{"formula": "MgNi₆Ga", "sg": "P4/mmm, no. 123", "xc": "AM05", "N(E) within ~0.2 eV of EF [states/eV per atom]": 1.027, "spin polarization near the Fermi level [%]": -47.68, "largest single-site spin moment (m_max) [μ_B]": 0.371}